MgCd2SeTe2 (Cm) / DFT-PBEsol (remark: doubtful) / mean electronic relative permittivity: 7.293 / mean lattice thermal conductivity at 300 K: 4.024 W/(m K) / mean lattice thermal conductivity at 300 K with a single isotope of each element: 4.085 W/(m K) / long-wavelength refractive index (mean over directions): 2.700
MgTe (Cm) / DFT-r2SCAN / mean electronic relative permittivity: 4.951 / long-wavelength refractive index (mean over directions): 2.225
ZnSnTeO$_6$ (P312), using the CdSnTeO$_6$ cell parameters / DFT-PBEsol (remark: doubtful) / mean electronic relative permittivity: 4.658 / long-wavelength refractive index (mean over directions): 2.158
BaCa$_2$Pb$_3$S$_6$ (C2/m) / DFT-r2SCAN / mean electronic relative permittivity: 6.745 / long-wavelength refractive index (mean over directions): 2.597
AgIn5S4Se4 (P-42m) / EV93 (remark: doubtful) / mean electronic relative permittivity: 6.098 / long-wavelength refractive index (mean over directions): 2.469
Rb$_2$ZnSnTe$_4$ (I$\bar{4}$2m) / DFT-PBEsol (remark: doubtful) / mean electronic relative permittivity: 8.126 / long-wavelength refractive index (mean over directions): 2.850
GaAl$_3$Sb$_2$As$_2$ (Pmm2) / r2SCAN+D4 (remark: doubtful) / mean electronic relative permittivity: 10.25 / long-wavelength refractive index (mean over directions): 3.201
Sc$_2$GaAlN$_4$ (P4/mmm) / DFT-PBEsol (remark: doubtful) / mean electronic relative permittivity: 11.63 / long-wavelength refractive index (mean over directions): 3.410